DFT results

With r2SCAN+rVV10, we obtain for cubic GaAl3Sb4 (P-43m) (at 600 K) a cubic forces at classical thermal displacements percent of harmonic of 24, a four phonon percent of heat carrying phonons scattering of 28 and a tunnelling percent of conductivity of 1.

Calculations on hexagonal La4MnOSe6 (P63mc) (at 300 K) with r2SCAN yield a cubic forces at classical thermal displacements percent of harmonic of 17, a four phonon percent of heat carrying phonons scattering of 17 and a tunnelling percent of conductivity of 43.

With r2SCAN+U, we obtain for ilmenite-type MnGeO3 (R-3) (at 300 K) a cubic forces at classical thermal displacements percent of harmonic of 13, a four phonon percent of heat carrying phonons scattering of 6 and a tunnelling percent of conductivity of 3.

With r2SCAN, we obtain for trigonal Tm2O2(CN2) (P-3m1) (at 300 K) a cubic forces at classical thermal displacements percent of harmonic of 15, a four phonon percent of heat carrying phonons scattering of 13 and a tunnelling percent of conductivity of 3.

Calculations on Y3Cu3Sb4 (I-43d) (at 300 K) with r2SCAN yield a cubic forces at classical thermal displacements percent of harmonic of 18, a four phonon percent of heat carrying phonons scattering of 6 and a tunnelling percent of conductivity of 9.

With r2SCAN, we obtain for Ca6ZrS8 (Fm-3m) (at 600 K) a cubic forces at classical thermal displacements percent of harmonic of 25, a four phonon percent of heat carrying phonons scattering of 11 and a tunnelling percent of conductivity of 15.

With r2SCAN, we obtain for filled skutterudite ThRu4P12 (at 600 K) a cubic forces at classical thermal displacements percent of harmonic of 17, a four phonon percent of heat carrying phonons scattering of 9 and a tunnelling percent of conductivity of 6.

Calculations on cubic BaGd2O4 (Fd-3m) (at 300 K) with r2SCAN yield a cubic forces at classical thermal displacements percent of harmonic of 16, a four phonon percent of heat carrying phonons scattering of 3 and a tunnelling percent of conductivity of 5.